Q: What does RPBE//r2SCAN+rVV10 give for the reaction SiH3CH3(g) → SiH3* + CH3* (dissociative adsorption) at two bonded surface atoms (bare Si and bare Si) on otherwise H-covered Si(110) (1.25 nm² cell) (remark: r2SCAN+rVV10 missed its lab check on barriers)?
A: The activation barrier (from the adsorbed state) is 1.38 eV, the transition-state energy (relative to the separated reactants) is 1.49 eV, the reverse barrier is 2.92 eV and the overall barrier (largest rise from any state to a later one) is 1.49 eV.

Task: estimate the rev-vdW-DF2//r2SCAN+rVV10 result for the etch step (*O)3Si(OH) + HF(g) + HF(g) → (*O)3SiF + HF(g) + H2O(g) (HF replacing OH, with a second HF as the proton's relay) on a-SiO2 (1.4 free OH nm⁻²) (initial d(Si-O) = 1.62, 1.63, 1.65, 1.66 Å at the reacting Si, 1.62 Å bond broken, cell area 1.45 nm²) (remark: r2SCAN+rVV10 missed its lab check on barriers; a higher saddle may lie on the way; one patch of a glass that a learned potential made; one site of one small amorphous model; the surface is metastable, as it has a lower form).
Answer: activation barrier (from the adsorbed state) 1.01 eV, transition-state energy (relative to the separated reactants) -0.30 eV, reverse barrier (from the adsorbed products) 0.52 eV and overall barrier (largest rise from any state to a later one, desorption included) 1.01 eV